[PBEsol] InPS3 [No. 71]: compression modulus = 20 GPa
[MACE-MPA-0 (machine-learned potential)] Ni3PtLa2 [No. 166]: compression modulus = 104 GPa